Ag2MgSiTe4 (I-4) (elements: metals) was studied in r²SCAN, where its minimum anti-site pair energy equals 0.22 eV.
Within r²SCAN, TaGe (Immm) is found to have a minimum anti-site pair energy of 4.45 eV.
Within r²SCAN, HfCo<sub>4</sub>Ge<sub>2</sub> (P4<sub>2</sub>/mnm) is found to have a minimum anti-site pair energy of 1.49 eV.
CaCuSi<sub>2</sub> (P2<sub>1</sub>/m) was studied in r²SCAN, where its minimum anti-site pair energy equals 0.68 eV.
Within HSE06, HfVO<sub>4</sub> (P2/c) (elements: metals) is found to have a minimum anti-site pair energy of 1.88 eV.
Fe7Rh (Im-3m) was studied in r²SCAN, where its minimum anti-site pair energy equals -0.08 eV.
Mg<sub>3</sub>Ir<sub>4</sub>Sn (Im-3m) (elements: metals) was studied in r²SCAN, where its minimum anti-site pair energy equals 0.28 eV.
Zr<sub>3</sub>In<sub>2</sub>N (P4<sub>1</sub>32) (elements: metals) was studied in r²SCAN, where its minimum anti-site pair energy equals 2.50 eV.